1. NaAgCu2Se2 [P4mm]: r2SCAN mean atomic volume 18.0 Å3/atom
2. ScZrNiSi2 [C2/m]: r2SCAN formation energy from the elements -0.94 eV/atom
3. ZnBe2O3 [Cc]: r²SCANh mean atomic volume 8.2 Å3/atom
4. CaHBO3 [P21]: r²SCAN+rVV10 ρ 2.63 g/cm3, decomposition energy ΔE_d (compound minus competing phases) 9 meV per atom, cohesive energy per atom 5.84 eV/atom
5. Fr3NiO2(O2)2 [P-1]: r²SCAN+U mean atomic volume 24.7 Å3/atom
6. TiRuP [Pnma], no spin: r2SCAN formation energy from the elements -1.11 eV/atom
7. Lu3Ni2 [C2/m]: r2SCAN incompressibility 72 GPa
8. AgNdSe2 [P-421m]: r²SCAN+rVV10 formation energy from the elements -1.41 eV/atom
9. CsSmMnSe3 [Cmcm]: r²SCAN linear response, Monte Carlo antiferromagnetic ordering temperature T_N from linear-response exchange parameters 87 K
10. Ni3Al3Si4 [Im-3m]: PBE ρ 4.48 g/cm3, decomposition energy ΔE_d (compound minus competing phases) 58 meV per atom, cohesive energy per atom 4.65 eV/atom, DOS(E_F) 0.22 per eV per atom
11. MnP-type FeAs [Pnma]: r2SCAN formation energy from the elements -0.10 eV/atom; vs expt.: formation enthalpy -43.51 kJ/mol (westerveldite, 298.15 K)
12. Na2GeSe3 [P21/c]: r²SCAN+rVV10 mean atomic volume 25.9 Å3/atom